First-principles data

DFT (PBEsol) run on InB2N3 (Cmc2_1) finished: cell parameter a = 2.779 Å, unit-cell edge length b = 16.16 Å, c-axis lattice parameter = 4.424 Å
DFT (PBEsol) run on α-Ga2O3 (R-3c) finished: cell parameter a = 4.998 Å, c-axis lattice parameter = 13.44 Å, mass density = 6.425 g/cm3, avg. NN distance r_NN = 1.929 Å, minimum distance between any two atoms = 1.929 Å; vs observed: a = 4.979, c = 13.429 Å (α (corundum type), 297 K, X-ray diffraction), density = 6.44 g/cm³ (alpha)
DFT (PBEsol) run on ordered PbS0.5Se0.5 (P4/nmm) finished: cell parameter a = 4.245 Å, c-axis lattice parameter = 12.03 Å, mass density = 8.047 g/cm3, avg. NN distance r_NN = 2.957 Å, minimum distance between any two atoms = 2.928 Å
DFT (PBE) run on ordered Sc0.25Ga0.5Al0.25N (P3m1) finished: cell parameter a = 3.266 Å, c-axis lattice parameter = 10.55 Å
DFT (LDA) run on MoRu5 (P-6m2) finished: cell parameter a = 2.692 Å, c-axis lattice parameter = 12.82 Å
DFT (r2SCAN) run on MgHg2N2 (P-3m1) finished: cell parameter a = 3.394 Å, c-axis lattice parameter = 7.125 Å
DFT (PBE) run on TaNb2HfC3 (R3m) finished: cell parameter a = 3.170 Å, c-axis lattice parameter = 31.07 Å, mass density = 10.71 g/cm3, avg. NN distance r_NN = 2.221 Å, minimum distance between any two atoms = 2.172 Å
DFT (PBE) run on TiGaSb (Fdd2) finished: cell parameter a = 5.354 Å, unit-cell edge length b = 9.311 Å, c-axis lattice parameter = 9.057 Å, mass density = 7.043 g/cm3, avg. NN distance r_NN = 2.766 Å, minimum distance between any two atoms = 2.754 Å